DFT results

Calculations on an O vacancy holding one H (charge 0; as H on metal; the missing O was bonded to 1 In, 1 Ga and 1 Zn; nearest metals Ga at 1.8 Å, In at 2.0 Å, Zn at 2.5 Å, Zn at 2.8 Å and Ga at 3.6 Å) in non-crystalline InGaZnO<sub>4</sub> with HSE06 (remark: not checked against measurements; a learned potential made the glass; it may ionize in a larger cell) yield an energy relative to the average of the states with one more and one fewer electron (positive means this form is never stable) of 0.74 eV.
Calculations on an O vacancy (charge +1; the missing O was bonded to 1 In and 2 Zn; nearest metals In at 2.0 Å, Zn at 2.0 Å, Zn at 2.5 Å, In at 3.4 Å and In at 3.4 Å) in amorphous mixed oxide of indium, gallium and zinc in the atomic proportions 1:3:2 with HSE06 (remark: not checked against measurements; a learned potential made the glass) yield an energy relative to the average of the states with one more and one fewer electron (positive means this form is never stable) of 0.54 eV.
Calculations on an O vacancy holding one H (charge 0; as H on metal; the missing O was bonded to 3 Ga; nearest metals Ga at 1.8 Å, Ga at 2.0 Å, Ga at 2.3 Å, In at 2.9 Å and Zn at 3.1 Å) in amorphous mixed oxide of indium, gallium and zinc in the atomic proportions 1:4:1 with HSE06 (remark: not checked against measurements; a learned potential made the glass; the structure isn't a minimum in HSE06) yield an energy relative to the average of the states with one more and one fewer electron (positive means this form is never stable) of 1.19 eV.
Calculations on an O vacancy (charge +1; the missing O was bonded to 2 In and 1 Ga; nearest metals Ga at 1.7 Å, In at 2.0 Å, In at 2.1 Å, In at 3.1 Å and Ga at 3.2 Å) in amorphous mixed oxide of indium, gallium and zinc in the atomic proportions 4:2:3 with HSE06 (remark: not checked against measurements; a learned potential made the glass) yield an energy relative to the average of the states with one more and one fewer electron (positive means this form is never stable) of 1.27 eV.
Calculations on an O vacancy holding one H (charge 0; as H on metal; the missing O was bonded to 2 Ga and 1 Zn; nearest metals Ga at 1.9 Å, Zn at 2.5 Å, Ga at 2.7 Å, Zn at 3.1 Å and Zn at 3.2 Å) in amorphous mixed oxide of indium, gallium and zinc in the atomic proportions 1:1:2 with HSE06 (remark: not checked against measurements; a learned potential made the glass) yield an energy relative to the average of the states with one more and one fewer electron (positive means this form is never stable) of 1.17 eV.
With HSE06, we obtain for an O vacancy (charge +1; the missing O was bonded to 2 In and 2 Zn; nearest metals Zn at 2.0 Å, Zn at 2.0 Å, In at 2.5 Å, In at 2.7 Å and Zn at 2.8 Å) in amorphous mixed oxide of indium, gallium and zinc in the atomic proportions 5:1:3 (remark: not checked against measurements; a learned potential made the glass; it may ionize in a larger cell) an energy relative to the average of the states with one more and one fewer electron (positive means this form is never stable) of 0.94 eV.
Calculations on an O vacancy (charge +1; the missing O was bonded to 3 Zn; nearest metals Zn at 1.9 Å, Zn at 1.9 Å, Zn at 2.5 Å, Zn at 3.0 Å and Zn at 3.0 Å) in amorphous mixed oxide of indium, gallium and zinc in the atomic proportions 1:1:4 with HSE06 (remark: not checked against measurements; a learned potential made the glass; it may ionize in a larger cell) yield an energy relative to the average of the states with one more and one fewer electron (positive means this form is never stable) of 0.28 eV.
With HSE06, we obtain for an O vacancy (charge +1; the missing O was bonded to 2 In and 2 Zn; nearest metals Zn at 1.9 Å, In at 2.0 Å, In at 2.1 Å, Zn at 2.3 Å and Zn at 3.1 Å) in a-InZnO (In:Zn = 1:1) (remark: not checked against measurements; a learned potential made the glass; it may ionize in a larger cell) an energy relative to the average of the states with one more and one fewer electron (positive means this form is never stable) of 0.30 eV.
With HSE06, we obtain for an O vacancy (charge +1; the missing O was bonded to 3 In and 1 Zn; nearest metals In at 1.7 Å, Zn at 2.4 Å, In at 2.7 Å, In at 2.9 Å and In at 2.9 Å) in amorphous In-Zn oxide (In:Zn = 5:1) (remark: not checked against measurements; a learned potential made the glass; it may ionize in a larger cell) an energy relative to the average of the states with one more and one fewer electron (positive means this form is never stable) of 0.60 eV.
Calculations on an O vacancy (charge +1; the missing O was bonded to 4 Ga; nearest metals Ga at 1.7 Å, Ga at 2.1 Å, Ga at 2.2 Å, Ga at 2.3 Å and Ga at 3.3 Å) in non-crystalline Ga<sub>2</sub>O<sub>3</sub> with HSE06 (remark: not checked against measurements; a learned potential made the glass) yield an energy relative to the average of the states with one more and one fewer electron (positive means this form is never stable) of 0.99 eV.
With HSE06, we obtain for an O vacancy (charge +1; the missing O was bonded to 1 In and 2 Ga; nearest metals Ga at 1.7 Å, In at 2.7 Å, Ga at 2.9 Å, Ga at 3.0 Å and Zn at 3.1 Å) in amorphous mixed oxide of indium, gallium and zinc in the atomic proportions 1:2:1 (remark: not checked against measurements; a learned potential made the glass) an energy relative to the average of the states with one more and one fewer electron (positive means this form is never stable) of 0.91 eV.
Calculations on an O vacancy (charge +1; the missing O was bonded to 2 In and 1 Ga; nearest metals In at 2.0 Å, Ga at 3.1 Å, In at 3.1 Å, Ga at 3.2 Å and Ga at 3.2 Å) in a-InGaO (In:Ga = 1:1) with HSE06 (remark: not checked against measurements; a learned potential made the glass) yield an energy relative to the average of the states with one more and one fewer electron (positive means this form is never stable) of 0.21 eV.